We ran r2SCAN on orthorhombic Ti3MoZn2 (Cmmm, orthorhombic) and found that its NN Ti–Mo separation is 2.66 Å and its NN Ti–Zn separation is 2.71 Å.
When monoclinic Y2CoCu (P21/m, monoclinic) is calculated with r2SCAN, the NN Co–Cu separation is 2.44 Å and the NN Y–Co separation is 2.89 Å.
We ran r2SCAN on rhombohedral BaCoSi2 (R-3m, rhombohedral) and found that its NN Co–Si separation is 2.34 Å and its NN Ba–Si separation is 3.35 Å.
We ran r²SCAN+rVV10 on monoclinic Ba7Sb4O (C2/m, monoclinic) and found that its NN Ba–O separation is 2.41 Å and its NN Ba–Sb separation is 3.34 Å.
When BaRhPdSb2 (P4/nmm) is calculated with r2SCAN, the NN Rh–Sb separation is 2.66 Å, the NN Pd–Sb separation is 2.74 Å and the NN Ba–Rh separation is 3.57 Å.
We ran r2SCAN on orthorhombic Co5Al3 (Cmmm, orthorhombic) and found that its first-neighbor distance r(Co–Co) is 2.43 Å and its NN Co–Al separation is 2.44 Å.
We ran r²SCAN+rVV10 on monoclinic CdPdCl4 (P21/c, monoclinic) and found that its NN Pd–Cl separation is 2.32 Å and its NN Cd–Cl separation is 2.58 Å.
When orthorhombic Cr6RuIr5 (Immm, orthorhombic) is calculated with r2SCAN, the NN Cr–Ir separation is 2.65 Å and the NN Cr–Ru separation is 2.66 Å.
We ran r2SCAN on hexagonal Mn2Ge (P-62m, hexagonal) and found that its NN Mn–Ge separation is 2.42 Å.
When monoclinic CsMnInTe3 (C2/c, monoclinic) is calculated with r²SCAN+rVV10, the NN Mn–Te separation is 2.71 Å, the NN In–Te separation is 2.79 Å and the NN Cs–Te separation is 3.83 Å.
When monoclinic Tl2AgUBr8 (P2/m, monoclinic) is calculated with r²SCAN+U, the NN Ag–Br separation is 2.51 Å, the NN U–Br separation is 2.70 Å and the NN Tl–Br separation is 3.13 Å.
We ran r2SCAN on rhombohedral La8Ir3Au3N (R-3m, rhombohedral) and found that its NN La–N separation is 2.68 Å, its NN La–Ir separation is 2.89 Å and its NN La–Au separation is 3.12 Å.
We ran r²SCAN+U on trigonal RbPuVCl6 (P-31c, trigonal) and found that its NN V–Cl separation is 2.52 Å, its NN Pu–Cl separation is 2.74 Å and its NN Rb–Cl separation is 3.30 Å.
When orthorhombic Mg6Ni2Ga (Immm, orthorhombic) is calculated with r2SCAN, the first-neighbor distance r(Ni–Ni) is 2.27 Å, the NN Ni–Ga separation is 2.47 Å, the NN Mg–Ni separation is 2.53 Å and the NN Mg–Ga separation is 2.80 Å.
We ran r2SCAN on rhombohedral Mn2Ni3P (R-3m, rhombohedral) and found that its NN Ni–P separation is 2.25 Å and its NN Mn–Ni separation is 2.62 Å.
When monoclinic CsAgDyCl5 (C2/c, monoclinic) is calculated with r²SCAN+rVV10, the NN Ag–Cl separation is 2.59 Å, the NN Dy–Cl separation is 2.62 Å and the NN Cs–Cl separation is 3.39 Å.
When C10H14Cl2N10O (P2/c) is calculated with r²SCAN+rVV10, the NN H–O separation is 0.99 Å, the NN H–N separation is 1.02 Å, the NN C–H separation is 1.08 Å, the NN C–N separation is 1.30 Å and the NN H–Cl separation is 2.09 Å.
We ran r²SCAN+rVV10 on monoclinic Rb3PaSn2S6 (C2/m, monoclinic) and found that its NN Pa–S separation is 2.67 Å, its NN Sn–S separation is 2.90 Å and its NN Rb–S separation is 3.27 Å.
When hexagonal TiIr3B4 (P63/m, hexagonal) is calculated with r2SCAN, the first-neighbor distance r(B–B) is 1.73 Å, the NN Ir–B separation is 2.10 Å and the NN Ti–B separation is 2.53 Å.
When tetragonal Nb5CrRu4 (P4/mmm, tetragonal) is calculated with r2SCAN, the NN Nb–Cr separation is 2.65 Å and the NN Nb–Ru separation is 2.65 Å.
We ran r²SCAN+rVV10 on Zn2PaBr8 (C2/m) and found that its NN Zn–Br separation is 2.40 Å and its NN Pa–Br separation is 2.71 Å.
We ran r2SCAN on Hf5Co2Au (I4/mcm) and found that its NN Hf–Co separation is 2.60 Å and its NN Hf–Au separation is 2.85 Å.
We ran r2SCAN on monoclinic YRuZn2 (P21/m, monoclinic) and found that its first-neighbor distance r(Zn–Zn) is 2.53 Å, its NN Ru–Zn separation is 2.61 Å and its NN Y–Ru separation is 2.70 Å.
We ran r2SCAN on monoclinic MgPt2Zn2 (C2/m, monoclinic) and found that its first-neighbor distance r(Zn–Zn) is 2.53 Å, its NN Pt–Zn separation is 2.63 Å and its NN Mg–Pt separation is 2.67 Å.